Computed values

r²SCAN + T-matrix and Boltzmann transport run on 4H-carborundum [P6₃mc], Gd(C) defect, 4H polytype, quasi-cubic (k) C site, charge +2, 1 unpaired electron, Gd relaxed off the site, no free-carrier scattering, 1e20 defects/cm³, averaged over directions (remark: this method missed its lab check on dopants that give free carriers; the defect's scattering is probably a little low; leaves out scattering by the defect's spin or reorientation; may not be converged in the phonon mesh) finished: lattice thermal conductivity at 300 K (free paths limited by boundaries to 20 nm) = 19.6 W/(m K), lattice thermal conductivity at 300 K (free paths limited by boundaries to 100 nm) = 34.0 W/(m K), lattice thermal conductivity at 300 K (free paths limited by boundaries to 1000 nm) = 47.9 W/(m K)
r²SCAN + T-matrix and Boltzmann transport run on monoclinic HfO2 [P21/c], As on O's site, threefold O site, charge +5, As relaxed off the site, like an interstitial beside a vacancy, no free-carrier scattering, 1e20 defects/cm³, averaged over directions (remark: this method missed its lab check on dopants that give free carriers; the defect's scattering is probably a little low; the host's anharmonic force constants fit less well than usual) finished: lattice thermal conductivity at 300 K (free paths limited by boundaries to 20 nm) = 3.96 W/(m K), lattice thermal conductivity at 300 K (free paths limited by boundaries to 100 nm) = 5.47 W/(m K), lattice thermal conductivity at 300 K (free paths limited by boundaries to 1000 nm) = 7.36 W/(m K)
PBEsol (partly with r²SCAN force constants) + T-matrix and Boltzmann transport run on IGZO [R3m], Sb(Ga) defect, ordered model, neutral, 1e20 defects/cm³ (remark: the same calculation in r2SCAN missed its lab check; the real, disordered material conducts heat much less well) finished: lattice thermal conductivity at 300 K (along c) = 12.4 W/(m K)
PBEsol (partly with r²SCAN force constants) + T-matrix and Boltzmann transport run on β-gallium sesquioxide, C(O) defect, threefold (two tetrahedral Ga neighbors) O site, charge -1, 1 unpaired electron, no free-carrier scattering, averaged over directions (remark: the same calculation in r2SCAN missed its lab check on dopants that give free carriers; the defect's scattering is probably a little low; leaves out scattering by the defect's spin or reorientation) finished: lattice thermal conductivity at 300 K (1e17 defects/cm³) = 17.0 W/(m K), lattice thermal conductivity at 300 K (1e18 defects/cm³) = 17.0 W/(m K), lattice thermal conductivity at 300 K (1e19 defects/cm³) = 16.9 W/(m K), lattice thermal conductivity at 300 K (1e20 defects/cm³) = 16.0 W/(m K), lattice thermal conductivity at 300 K (1e21 defects/cm³) = 12.0 W/(m K)
PBEsol (partly with r²SCAN force constants) + T-matrix and Boltzmann transport run on α-aluminum(III) oxide, Se(O) defect, charge +4, Se relaxed off the site, like an interstitial beside a vacancy, no free-carrier scattering, 1e20 defects/cm³ (remark: the same calculation in r2SCAN missed its lab check on dopants that give free carriers; the defect's scattering is probably a little low) finished: lattice thermal conductivity at 300 K (perpendicular to c) = 21.3 W/(m K), lattice thermal conductivity at 300 K (along c) = 21.7 W/(m K)
PBEsol (partly with r²SCAN force constants) + T-matrix and Boltzmann transport run on wurtzite aluminium nitride [P6₃mc], Ag(Al) defect, charge +1, 3 unpaired electrons, no free-carrier scattering, averaged over directions (remark: the same calculation in r2SCAN missed its lab check on dopants that give free carriers; the defect's scattering is probably a little low; leaves out scattering by the defect's spin or reorientation; from a small supercell, whose images affect the defect strongly) finished: lattice thermal conductivity at 300 K (1e17 defects/cm³) = 310 W/(m K), lattice thermal conductivity at 300 K (1e18 defects/cm³) = 294 W/(m K), lattice thermal conductivity at 300 K (1e19 defects/cm³) = 236 W/(m K), lattice thermal conductivity at 300 K (1e20 defects/cm³) = 113 W/(m K), lattice thermal conductivity at 300 K (1e21 defects/cm³) = 31.3 W/(m K)